DFT results

amorphous SiO2 with 4.1 Si-CH3 per nm², etch step (*O)3Si(CH3) + HF(g) + NH3(g) → (*O)3SiF + CH4(g) + NH3(g) (HF replacing CH3, with NH3 as the proton's relay), at the Si that starts bonded to O at 1.62, O at 1.64, O at 1.67 and C at 1.85 Å, whose 1.85 Å bond breaks, 1.45 nm² cell by r2SCAN+rVV10 (remark: may include the release of crowding strain; one patch of a glass that a learned potential made; one site of one small amorphous model) → equilibrium length of the product's new Si-F bond 1.58 angstrom